Formula	System	Method	Remark	Result
fluorinated monoclinic HfO₂(-111) with 18.3 × 10¹⁴ F atoms/cm²	recoil ejection of HfF from the surface, kick 25° from the outward normal at a random open azimuth to the group HfF as a whole, which has 3 Hf-O and 4 Hf-F bonds to the surface and whose Hf lies 1.78 Å below the highest atom, 1.31 nm² cell at 0 K	r2SCAN molecular dynamics	not checked against measurements; may be off, as the trajectory didn't conserve energy well	outward kinetic energy left to the HfF4 once it has escaped (estimated after a recoil of 13 eV) 0.04 eV
α-cristobalite SiO₂(101) with 4.9 Q³ silanols/nm²	C atom (in C7H12NOZr; bonded to 3 H and N; one of 2 alike) of the adsorbed product of the step O-Zr(C5H5)(NMe2)2* + H2O → O-Zr(C5H5)(NMe2)(OH)* + HNMe2 (earlier: ZrCp(NMe2)3 binds at O-H and loses NMe2 as HNMe2), coverage 0.61 × 10¹⁴ cm⁻²	HSE06 ΔSCF on r2SCAN+rVV10 geometries	not checked against measurements; the product may have lower forms	core-level C 1s binding-energy shift (relative to C bonded to 3 H and N in gaseous ZrCp(NMe2)3) 0.28 eV